Calculated properties

We ran HSE06@PBE on monoclinic LiNH2O3 (space group P2_1/c, monoclinic) and found that its computed band gap is 4.73 eV.
We ran HSE03 on the (11-20) surface of wurtzite CdO (space group P63mc) (3.6 Å film) and found that its ionization potential is 6.79 eV.
When a 2D sheet of 2H-tungsten(IV) sulfide (space group P6_3/mmc, hexagonal) (1 layer) is calculated with r2SCAN+rVV10, the mean distance to the nearest neighbour is 2.408 Å, the height between the outermost atoms is 3.127 Å and the lattice constant a is 3.173 Å.
When a (001)-oriented surface of tetragonal Ag4WO4 (space group I4/mmm, tetragonal) (7.3 Å film) is calculated with DFT-LDA, the ionization potential is 5.48 eV.